| Formula | Space group | Case | Theory | Result |
|---|---|---|---|---|
| Ru₂TaW | Pmmm | - | GGA-PBE | electronic density of states near the Fermi level (within about 0.2 eV) 1.096 states/eV per atom; ⟨v_F⟩ 4.127 10⁵ m/s |
| δ-AuSn | P63/mmc | -4.5% biaxial strain in the (11-20) plane, other dimensions held | WC | electronic density of states near the Fermi level (within about 0.2 eV) 0.311 states/eV per atom; ⟨v_F⟩ 11.29 10⁵ m/s; E_strain 70.34 meV atom⁻¹; avg. in-plane stress (+ = tension) -12.60 GPa |